HSE06 on r2SCAN geometries gives an O atom (bonded to 3 Ga; 3.31 Å from the defect) at an O vacancy holding two H (charge 0; as two H on metals; the missing O was bonded to 1 Ga and 2 Zn; nearest metals Zn at 1.7 Å, Ga at 2.2 Å, Zn at 2.6 Å, Zn at 3.3 Å and Ga at 3.7 Å) in low-density non-crystalline InGaZnO4 (mass density 5.53 g/cm³) (remark: such values missed their lab check; a learned potential made the glass; includes a lasting rearrangement of the glass) an oxygen-17 quadrupolar coupling C_Q of 4.94 MHz.